DFT results

[r²SCAN] Sr2Zn3Al2 [C2/m]: modulus of elasticity in shear = 25.0 GPa, modulus of elasticity = 63.5 GPa, Poisson's ratio = 0.27, density = 4.41 g/cm³, bulk modulus −V(∂P/∂V) = 45.6 GPa, elastic anisotropy (universal index) = 1.3
[HSE06] SrCa3Ti4O12 (strontium calcium titanium oxide) [Pm]: calculated bandgap = 3.86 eV
[r²SCAN] InGa3Bi intermetallic [C2/m]: L* (CIELAB colour) = 93, CIELAB a* = 0.00, yellowness (b*) = 0.00, C* = 0.00
[r²SCAN] PdPt3Zn [P21/m]: reflectance at 450 nm = 58 %, reflectance at 550 nm = 63 %, reflectance at 633 nm = 67 %, reflectance at 650 nm = 68 %
[r²SCAN] CoIr [Pmma]: net spin moment = 0.00 μB per atom
[r²SCAN] Sc3Hf2Al3 intermetallic [Immm]: formation energy = -0.32 eV atom⁻¹
[r2SCAN+U] Cs2Li2PuO4 (cesium lithium plutonium oxide) [C2/m]: shortest Li–O bond length = 1.99 Å, shortest Pu–O bond length = 2.22 Å, shortest Cs–O bond length = 3.06 Å
[r²SCAN] Sc4AgAu2Ga intermetallic [R-3m]: reflectance at 450 nm = 43 %, reflectance at 550 nm = 39 %, reflectance at 633 nm = 41 %, reflectance at 650 nm = 40 %
[r²SCAN] BiCuSF2 [Cmcm]: m_e*[010] = 0.32 m_0, electron effective mass m_e* along the a direction = 0.38 m_0, c-axis electron effective mass = 1.1 m_0
[r²SCAN] LaCoAuGe2 [I-4m2]: second-order elastic constant C11 = 175 GPa, second-order elastic constant C12 = 51.7 GPa, second-order elastic constant C13 = 76.9 GPa, second-order elastic constant C33 = 173 GPa, second-order elastic constant C44 = 71.9 GPa, second-order elastic constant C66 = 51.4 GPa
[r2SCAN+rVV10] SrAu3Sb (strontium gold antimonide) [Cmcm]: Au 5d orbital occupancy per atom = 9.8, E_F-referenced center of mass of the occupied Au 5d partial DOS = -4.56 eV, Sb 5s orbital occupancy per atom = 1.8, E_F-referenced center of mass of the occupied Sb 5s partial DOS = -9.68 eV, Sb 5p orbital occupancy per atom = 4.0, E_F-referenced center of mass of the occupied Sb 5p partial DOS = -3.40 eV
[r²SCAN] CoSnS [Pmn21]: second-order elastic constant C44 = 104 GPa, second-order elastic constant C55 = 66.3 GPa, second-order elastic constant C66 = 86.5 GPa